DFT results

[Ziman's formula (on r2SCAN's electron-phonon coupling, with PBEsol's spin-orbit correction)] tetragonal SrAuAl3 (space group I4mm), spin-orbit: if heavy: d ln ρe-ph/dT at T = 300 K (r2SCAN, SOC-corrected where applicable) = 0.374 % per K
[Ziman's formula (on r2SCAN's electron-phonon coupling, with PBEsol's spin-orbit correction)] hexagonal TiWN2 (space group P-6m2), spin-orbit: if heavy: d ln ρe-ph/dT at T = 300 K (r2SCAN, SOC-corrected where applicable) = 0.504 % per K
[Ziman's formula (on r2SCAN's electron-phonon coupling, with PBEsol's spin-orbit correction)] Ta2Mo4C3N3 (space group Pmm2), spin-orbit: if heavy: d ln ρe-ph/dT at T = 300 K (r2SCAN, SOC-corrected where applicable) = 0.480 % per K